Computed values

Compound; System; Theory; Remark; Integrated IR absorption intensity per cell, polarised along the surface normal [km/mol]
α-cristobalite SiO2(101) with 4.9 single silanols per nm²; band of the torsion of OH bonded to Si (one mode per cell) at the reacting site before the step Hf-O-H* + TiCl4 → Hf-O-TiCl3* + HCl (earlier: HfCl4 binds at O-H and loses Cl as HCl, then H2O replaces the grafted group's Cl with OH, releasing HCl (three times)), 1.6 nm² cell; r2SCAN+rVV10; not checked against measurements; 18